Relaxed structures from a DFT study of these cases:
- atomic P on the N-terminated ε-TaN(10-11) surface; 1.2 P atoms/nm²
- subsurface interstitial P under the N-terminated ε-TaN(10-11) surface; 1.2 P atoms/nm²

They can include metastable forms, forms that only their symmetry keeps from distorting, and reference structures, such as a clean host or a free molecule. Many lattices were held, and may come from another functional. Learned potentials proposed many of the starting structures, and made any amorphous part.

A slab (45 N, 1 P and 45 Ta atoms), relaxed in rev-vdW-DF2 with the first 33 atoms held:
91
Lattice="9.488 0 0 -3.4012 8.8574 0 0 0 25.2" pbc="T T F"
N 0.359 2.33 5.5
N 5.551 5.282 5.5
N 1.255 8.235 5.5
Ta 6.535 0.306 6.053
Ta 2.239 3.258 6.053
Ta -2.057 6.211 6.053
Ta 0.359 0.523 6.462
N 7.238 2.316 6.462
Ta 5.551 3.475 6.462
N 2.942 5.268 6.462
Ta 1.254 6.428 6.462
N -1.355 8.221 6.462
Ta 3.671 0.74 6.87
Ta -0.625 3.692 6.87
Ta 4.566 6.645 6.87
N 3.864 2.828 7.423
N -0.433 5.78 7.423
N 4.759 8.732 7.423
N 5.551 0.68 7.949
N 1.254 3.633 7.949
N 6.446 6.585 7.949
Ta 7.431 1.608 8.502
Ta 3.134 4.561 8.502
Ta -1.162 7.513 8.502
N 2.942 0.666 8.91
Ta 1.254 1.825 8.91
N -1.355 3.619 8.91
Ta 6.446 4.778 8.91
N 3.837 6.571 8.91
Ta 2.15 7.73 8.91
Ta 4.566 2.043 9.318
Ta 0.27 4.995 9.318
Ta 5.462 7.948 9.318
N -0.429 1.178 9.877
N 4.764 4.132 9.877
N 0.467 7.083 9.878
N 6.446 1.981 10.404
N 2.15 4.932 10.408
N -2.146 7.885 10.405
Ta 8.327 2.916 10.949
Ta -0.265 8.821 10.949
Ta 4.03 5.867 10.953
Ta 6.45 0.176 11.358
N 3.839 1.973 11.363
Ta 2.152 3.126 11.362
N -0.456 4.926 11.367
Ta -2.141 6.083 11.368
N 4.732 7.874 11.367
Ta 0.272 0.394 11.775
Ta 5.465 3.351 11.775
Ta 1.168 6.303 11.779
N 0.466 2.487 12.318
N 5.656 5.441 12.325
N 1.363 8.393 12.319
N 7.345 3.289 12.845
N 2.155 0.329 12.851
N 3.047 6.235 12.855
Ta 4.035 1.267 13.408
Ta -0.264 4.224 13.417
Ta 4.921 7.172 13.424
N 9.035 0.317 13.812
Ta 7.353 1.477 13.798
N 4.738 3.264 13.818
Ta 3.051 4.428 13.822
N 0.44 6.227 13.824
Ta -1.251 7.375 13.804
Ta 1.162 1.706 14.22
Ta 6.35 4.647 14.229
Ta 2.054 7.607 14.23
N 5.668 0.843 14.767
N 1.346 3.785 14.764
N 6.55 6.743 14.762
N 3.036 1.6 15.247
N -1.253 4.561 15.289
N 3.928 7.515 15.303
Ta 4.978 2.603 15.899
Ta 0.668 5.569 15.894
Ta 5.858 8.529 15.898
Ta 8.208 2.707 16.204
Ta 3.882 5.657 16.224
N 0.436 1.658 16.258
N 5.622 4.609 16.284
N 1.334 7.578 16.292
Ta -0.387 8.676 16.347
Ta 6.363 0.106 16.583
Ta 2.121 2.974 16.638
Ta -2.217 6.041 16.567
N 6.597 2.023 17.095
N 2.26 4.939 17.108
N -2.081 7.925 17.137
P 3.633 1.599 18.068

A slab (45 N, 1 P and 45 Ta atoms), relaxed in rev-vdW-DF2 with the first 33 atoms held:
91
Lattice="9.488 0 0 -3.4012 8.8574 0 0 0 25.2" pbc="T T F"
N 0.359 2.33 5.5
N 5.551 5.282 5.5
N 1.255 8.235 5.5
Ta 6.535 0.306 6.053
Ta 2.239 3.258 6.053
Ta -2.057 6.211 6.053
Ta 0.359 0.523 6.462
N 7.238 2.316 6.462
Ta 5.551 3.475 6.462
N 2.942 5.268 6.462
Ta 1.254 6.428 6.462
N -1.355 8.221 6.462
Ta 3.671 0.74 6.87
Ta -0.625 3.692 6.87
Ta 4.566 6.645 6.87
N 3.864 2.828 7.423
N -0.433 5.78 7.423
N 4.759 8.732 7.423
N 5.551 0.68 7.949
N 1.254 3.633 7.949
N 6.446 6.585 7.949
Ta 7.431 1.608 8.502
Ta 3.134 4.561 8.502
Ta -1.162 7.513 8.502
N 2.942 0.666 8.91
Ta 1.254 1.825 8.91
N -1.355 3.619 8.91
Ta 6.446 4.778 8.91
N 3.837 6.571 8.91
Ta 2.15 7.73 8.91
Ta 4.566 2.043 9.318
Ta 0.27 4.995 9.318
Ta 5.462 7.948 9.318
N -0.43 1.18 9.878
N 4.765 4.13 9.881
N 0.467 7.083 9.875
N 6.446 1.983 10.405
N 2.152 4.933 10.403
N -2.15 7.882 10.406
Ta -0.268 8.819 10.946
Ta 8.325 2.92 10.951
Ta 4.036 5.866 10.954
Ta 6.454 0.175 11.355
N 3.837 1.97 11.362
Ta 2.154 3.131 11.361
N -0.462 4.93 11.367
Ta -2.152 6.078 11.368
N 4.737 7.872 11.376
Ta 0.269 0.396 11.774
Ta 5.464 3.347 11.783
Ta 1.172 6.302 11.769
N 0.462 2.494 12.318
N 5.663 5.425 12.348
N 1.366 8.391 12.307
N 2.149 0.334 12.843
N 3.06 6.231 12.844
N 7.345 3.302 12.857
Ta 4.025 1.256 13.397
Ta -0.265 4.231 13.42
Ta 4.947 7.154 13.436
N 9.026 0.318 13.818
Ta 7.343 1.49 13.805
N 4.739 3.243 13.821
Ta 3.062 4.421 13.799
N 0.441 6.228 13.797
Ta -1.245 7.384 13.811
Ta 1.146 1.704 14.214
Ta 2.068 7.594 14.211
Ta 6.355 4.63 14.287
N 5.648 0.82 14.734
N 1.367 3.8 14.742
N 6.548 6.731 14.811
N 3.013 1.6 15.264
N -1.228 4.607 15.304
N 3.938 7.518 15.308
Ta 4.847 2.587 15.888
Ta 0.669 5.623 15.882
Ta 5.855 8.586 15.896
N 0.399 1.718 16.249
Ta 8.134 2.739 16.223
Ta -0.382 8.633 16.208
Ta 3.792 5.701 16.288
N 1.36 7.575 16.279
Ta 6.362 0.136 16.536
Ta 2.047 3.093 16.546
Ta -2.1 6.145 16.601
N 6.498 1.999 17.112
N -2.048 8.104 17.119
N 2.176 4.981 17.164
P 5.797 4.405 17.331
N 5.381 6.112 17.469

A slab (45 N, 1 P and 45 Ta atoms), relaxed in rev-vdW-DF2 with the first 33 atoms held:
91
Lattice="9.488 0 0 -3.4012 8.8574 0 0 0 25.2" pbc="T T F"
N 0.359 2.33 5.5
N 5.551 5.282 5.5
N 1.255 8.235 5.5
Ta 6.535 0.306 6.053
Ta 2.239 3.258 6.053
Ta -2.057 6.211 6.053
Ta 0.359 0.523 6.462
N 7.238 2.316 6.462
Ta 5.551 3.475 6.462
N 2.942 5.268 6.462
Ta 1.254 6.428 6.462
N -1.355 8.221 6.462
Ta 3.671 0.74 6.87
Ta -0.625 3.692 6.87
Ta 4.566 6.645 6.87
N 3.864 2.828 7.423
N -0.433 5.78 7.423
N 4.759 8.732 7.423
N 5.551 0.68 7.949
N 1.254 3.633 7.949
N 6.446 6.585 7.949
Ta 7.431 1.608 8.502
Ta 3.134 4.561 8.502
Ta -1.162 7.513 8.502
N 2.942 0.666 8.91
Ta 1.254 1.825 8.91
N -1.355 3.619 8.91
Ta 6.446 4.778 8.91
N 3.837 6.571 8.91
Ta 2.15 7.73 8.91
Ta 4.566 2.043 9.318
Ta 0.27 4.995 9.318
Ta 5.462 7.948 9.318
N -0.444 1.186 9.871
N 4.763 4.13 9.883
N 0.474 7.074 9.898
N 6.448 1.977 10.417
N 2.147 4.925 10.43
N -2.157 7.914 10.356
Ta -0.237 8.848 10.896
Ta 8.32 2.929 10.966
Ta 4.032 5.858 10.977
Ta -2.175 6.04 11.283
Ta 6.454 0.166 11.378
N 3.855 1.977 11.364
Ta 2.153 3.115 11.379
N -0.457 4.93 11.392
N 4.742 7.861 11.404
Ta 0.231 0.43 11.747
Ta 5.47 3.346 11.795
Ta 1.184 6.285 11.814
N 0.456 2.49 12.342
N 1.365 8.373 12.333
N 5.672 5.431 12.36
N 2.135 0.404 12.705
N 7.353 3.279 12.878
N 3.068 6.199 12.889
P -1.474 7.541 12.963
Ta 4.071 1.235 13.435
Ta -0.251 4.216 13.461
Ta 4.934 7.144 13.501
N 9.062 0.283 13.846
Ta 7.38 1.464 13.83
N 4.749 3.229 13.847
Ta 3.062 4.378 13.855
N 0.436 6.232 13.959
Ta 1.161 1.662 14.272
Ta 6.372 4.635 14.284
Ta 2.096 7.584 14.252
N 5.696 0.817 14.786
N 1.381 3.72 14.814
N 6.677 6.729 14.889
Ta -0.751 7.776 15.197
N -1.24 4.525 15.34
N 3.052 1.216 15.411
N 3.941 7.474 15.382
Ta 4.986 2.52 15.919
Ta 0.733 5.452 15.96
Ta 5.917 8.485 15.956
N 1.124 7.684 16.183
N 0.447 1.608 16.302
Ta 8.23 2.675 16.251
N 5.642 4.544 16.321
Ta 3.944 5.617 16.284
Ta 6.277 0.092 16.683
Ta 2.14 2.93 16.653
Ta -2.196 5.929 16.69
N -1.797 7.956 17.049
N 6.604 1.979 17.146
N 2.332 4.883 17.177
Ta 3.428 0.405 17.333

A slab (45 N, 1 P and 45 Ta atoms), relaxed in rev-vdW-DF2 with the first 33 atoms held:
91
Lattice="9.488 0 0 -3.4012 8.8574 0 0 0 25.2" pbc="T T F"
N 0.359 2.33 5.5
N 5.551 5.282 5.5
N 1.255 8.235 5.5
Ta 6.535 0.306 6.053
Ta 2.239 3.258 6.053
Ta -2.057 6.211 6.053
Ta 0.359 0.523 6.462
N 7.238 2.316 6.462
Ta 5.551 3.475 6.462
N 2.942 5.268 6.462
Ta 1.254 6.428 6.462
N -1.355 8.221 6.462
Ta 3.671 0.74 6.87
Ta -0.625 3.692 6.87
Ta 4.566 6.645 6.87
N 3.864 2.828 7.423
N -0.433 5.78 7.423
N 4.759 8.732 7.423
N 5.551 0.68 7.949
N 1.254 3.633 7.949
N 6.446 6.585 7.949
Ta 7.431 1.608 8.502
Ta 3.134 4.561 8.502
Ta -1.162 7.513 8.502
N 2.942 0.666 8.91
Ta 1.254 1.825 8.91
N -1.355 3.619 8.91
Ta 6.446 4.778 8.91
N 3.837 6.571 8.91
Ta 2.15 7.73 8.91
Ta 4.566 2.043 9.318
Ta 0.27 4.995 9.318
Ta 5.462 7.948 9.318
N -0.421 1.177 9.892
N 4.757 4.131 9.874
N 0.469 7.086 9.88
N 6.453 1.989 10.403
N 2.14 4.929 10.412
N -2.144 7.887 10.415
Ta 4.018 5.864 10.949
Ta 8.336 2.917 10.963
Ta -0.263 8.83 10.961
N 3.848 1.988 11.339
Ta -2.191 6.024 11.263
Ta 6.47 0.183 11.357
Ta 2.154 3.129 11.372
N -0.46 4.932 11.38
N 4.758 7.879 11.378
Ta 0.284 0.416 11.797
Ta 5.472 3.353 11.77
Ta 1.162 6.307 11.796
N 0.465 2.5 12.348
N 5.594 5.401 12.323
N 1.385 8.398 12.293
N 3.045 6.23 12.84
N 2.215 0.382 12.898
N 7.36 3.308 12.871
Ta 4.104 1.326 13.375
P -1.977 6.838 13.448
Ta 4.863 7.166 13.44
Ta -0.255 4.241 13.46
N 9.057 0.298 13.844
Ta 7.389 1.488 13.825
N 4.729 3.279 13.845
Ta 3.035 4.428 13.831
N 0.469 6.284 13.896
Ta 2.129 7.642 14.208
Ta 1.171 1.706 14.251
Ta 6.308 4.595 14.278
Ta -0.512 8.126 14.689
N 5.708 0.882 14.782
N 1.347 3.795 14.807
N 6.412 6.666 14.811
N 3.044 1.419 15.35
N -1.266 4.58 15.322
N 3.924 7.52 15.348
Ta 4.94 2.593 15.932
Ta 0.627 5.608 15.943
Ta 5.812 8.549 15.977
Ta 3.882 5.656 16.243
N 1.108 7.754 16.197
N 0.435 1.647 16.318
Ta 8.203 2.726 16.256
N 5.6 4.58 16.329
Ta 6.365 0.154 16.609
Ta 2.097 3.047 16.614
Ta -2.276 6.035 16.64
N 6.549 2.033 17.148
N 2.241 4.986 17.132
Ta -0.589 8.805 17.084
N -2.296 7.862 17.442

A slab (45 N, 1 P and 45 Ta atoms), relaxed in rev-vdW-DF2 with the first 33 atoms held:
91
Lattice="9.488 0 0 -3.4012 8.8574 0 0 0 25.2" pbc="T T F"
N 0.359 2.33 5.5
N 5.551 5.282 5.5
N 1.255 8.235 5.5
Ta 6.535 0.306 6.053
Ta 2.239 3.258 6.053
Ta -2.057 6.211 6.053
Ta 0.359 0.523 6.462
N 7.238 2.316 6.462
Ta 5.551 3.475 6.462
N 2.942 5.268 6.462
Ta 1.254 6.428 6.462
N -1.355 8.221 6.462
Ta 3.671 0.74 6.87
Ta -0.625 3.692 6.87
Ta 4.566 6.645 6.87
N 3.864 2.828 7.423
N -0.433 5.78 7.423
N 4.759 8.732 7.423
N 5.551 0.68 7.949
N 1.254 3.633 7.949
N 6.446 6.585 7.949
Ta 7.431 1.608 8.502
Ta 3.134 4.561 8.502
Ta -1.162 7.513 8.502
N 2.942 0.666 8.91
Ta 1.254 1.825 8.91
N -1.355 3.619 8.91
Ta 6.446 4.778 8.91
N 3.837 6.571 8.91
Ta 2.15 7.73 8.91
Ta 4.566 2.043 9.318
Ta 0.27 4.995 9.318
Ta 5.462 7.948 9.318
N -0.444 1.192 9.873
N 4.766 4.127 9.886
N 0.473 7.073 9.906
N -2.162 7.922 10.333
N 6.448 1.97 10.419
N 2.146 4.922 10.426
Ta -0.23 8.853 10.896
Ta 8.318 2.93 10.976
Ta 4.031 5.855 10.969
Ta -2.176 6.041 11.273
Ta 6.449 0.16 11.387
N 3.86 1.971 11.375
Ta 2.157 3.116 11.382
N -0.459 4.929 11.414
N 4.741 7.863 11.394
Ta 0.229 0.442 11.744
Ta 5.477 3.337 11.8
Ta 1.201 6.274 11.816
N 0.464 2.483 12.352
N 5.672 5.423 12.355
N 1.352 8.357 12.359
N 2.152 0.425 12.74
N 7.357 3.28 12.902
N 3.061 6.202 12.885
P -1.518 7.616 12.876
Ta 4.074 1.24 13.441
Ta -0.221 4.163 13.498
Ta 4.896 7.14 13.474
N 9.071 0.27 13.839
Ta 7.382 1.447 13.84
N 4.739 3.218 13.841
Ta 3.062 4.38 13.854
N 0.56 6.089 13.922
Ta 1.18 1.66 14.281
Ta 6.313 4.588 14.313
Ta 2.074 7.553 14.303
N 5.698 0.783 14.787
N 1.417 3.685 14.85
N 6.353 6.592 14.952
Ta -1.101 6.814 14.967
N 3.086 1.467 15.33
N 3.935 7.474 15.311
N -1.234 4.636 15.478
Ta 4.985 2.517 15.922
Ta 5.861 8.457 15.942
Ta 0.925 5.392 16.044
N 0.487 1.562 16.335
Ta 8.277 2.695 16.263
N 5.526 4.45 16.343
Ta 3.931 5.635 16.314
N 1.522 7.503 16.481
Ta 6.466 0.102 16.605
Ta -0.194 8.648 16.563
Ta 2.17 2.923 16.655
Ta 6.981 5.835 16.917
N -1.97 7.782 17.085
N 6.636 2.01 17.152
N 2.429 4.82 17.307

A slab (45 N, 1 P and 45 Ta atoms), relaxed in rev-vdW-DF2 with the first 33 atoms held:
91
Lattice="9.488 0 0 -3.4012 8.8574 0 0 0 25.2" pbc="T T F"
N 0.359 2.33 5.5
N 5.551 5.282 5.5
N 1.255 8.235 5.5
Ta 6.535 0.306 6.053
Ta 2.239 3.258 6.053
Ta -2.057 6.211 6.053
Ta 0.359 0.523 6.462
N 7.238 2.316 6.462
Ta 5.551 3.475 6.462
N 2.942 5.268 6.462
Ta 1.254 6.428 6.462
N -1.355 8.221 6.462
Ta 3.671 0.74 6.87
Ta -0.625 3.692 6.87
Ta 4.566 6.645 6.87
N 3.864 2.828 7.423
N -0.433 5.78 7.423
N 4.759 8.732 7.423
N 5.551 0.68 7.949
N 1.254 3.633 7.949
N 6.446 6.585 7.949
Ta 7.431 1.608 8.502
Ta 3.134 4.561 8.502
Ta -1.162 7.513 8.502
N 2.942 0.666 8.91
Ta 1.254 1.825 8.91
N -1.355 3.619 8.91
Ta 6.446 4.778 8.91
N 3.837 6.571 8.91
Ta 2.15 7.73 8.91
Ta 4.566 2.043 9.318
Ta 0.27 4.995 9.318
Ta 5.462 7.948 9.318
N -0.429 1.178 9.875
N 4.761 4.132 9.878
N 0.469 7.082 9.881
N 6.443 1.977 10.406
N 2.149 4.935 10.406
N -2.144 7.886 10.403
Ta 8.324 2.914 10.945
Ta 4.028 5.872 10.952
Ta -0.259 8.818 10.954
Ta 6.441 0.172 11.368
N 3.842 1.967 11.376
Ta 2.158 3.127 11.354
N -0.459 4.924 11.362
Ta -2.142 6.084 11.362
N 4.729 7.882 11.366
Ta 0.278 0.397 11.768
Ta 5.461 3.348 11.774
Ta 1.168 6.3 11.785
N 0.47 2.486 12.306
N 5.653 5.445 12.317
N 1.367 8.377 12.35
N 2.166 0.326 12.843
N 7.34 3.286 12.842
N 3.048 6.254 12.86
Ta 4.053 1.25 13.435
Ta -0.272 4.208 13.396
Ta 4.926 7.182 13.419
N 9.034 0.321 13.794
Ta 7.349 1.479 13.81
N 4.73 3.269 13.819
Ta 3.046 4.441 13.805
N 0.441 6.197 13.825
Ta -1.236 7.374 13.802
Ta 1.172 1.689 14.207
Ta 6.337 4.656 14.214
Ta 2.058 7.584 14.296
N 1.35 3.771 14.732
N 6.557 6.75 14.743
N 5.657 0.828 14.809
N 3.041 1.618 15.299
N -1.285 4.549 15.264
N 3.965 7.556 15.303
Ta 4.96 2.678 15.897
Ta 0.548 5.531 15.89
Ta 5.86 8.573 15.882
Ta 8.215 2.726 16.206
N 5.589 4.667 16.249
Ta 3.838 5.688 16.223
N 0.471 1.664 16.278
Ta -0.525 8.673 16.293
Ta 2.067 3.086 16.535
Ta -2.251 6.042 16.548
Ta 6.502 0.244 16.6
N 6.549 2.202 17.118
N 2.205 4.947 17.115
N -2.133 7.926 17.172
P 1.499 7.366 17.266
N 4.481 0.213 17.453
